Simulation summary

With optB88-vdW, we obtain for a neutral C interstitial in Ti3Ta3C4Si2 (P-3m1) (48-atom cell) a mean density of states in a window of roughly ±0.4 eV centred on EF of 0.330 states/eV per atom.
Calculations on a neutral copper interstitial (Cuᵢ) in CuF₃ (copper(III) fluoride) (Im3̄, cubic) (32-atom supercell, F-rich conditions) with PBEsol yield an E_form of 2.64 eV.